Simulation summary

HSE06 run on monoclinic C12H12N2O2 (P2_1/c, monoclinic) finished: computed E_gap = 4.72 eV
r²SCAN run on tetragonal LaCmV2O8 (I-4m2, tetragonal) finished: computed E_gap = 2.75 eV
HSE06 run on hexagonal Ca6AlN5 (P6_3/mcm, hexagonal) finished: computed E_gap = 1.50 eV
HSE06 run on cubic CoRh3 (Pm-3m, cubic) finished: computed E_gap = 0.00 eV